crystal  system  theory  remark  Hf-177 isotropic HFCC [MHz]  ¹⁷⁷Hf anisotropic hyperfine parameter b (A∥ = a + 2b) [MHz]
m-HfO2  C(O), charge -1, spin 1/2, on the O site with 4 Hf at a mean 2.20 Å, about C1 symmetry, nucleus: Hf with 6 O at 2.04 to 2.27 Å and 1 C at 2.27 Å, 2.27 Å from the atom with the most spin  DFT-HSE06  this charge is never the stable one; the isotropic part lacks core polarization  138  18.1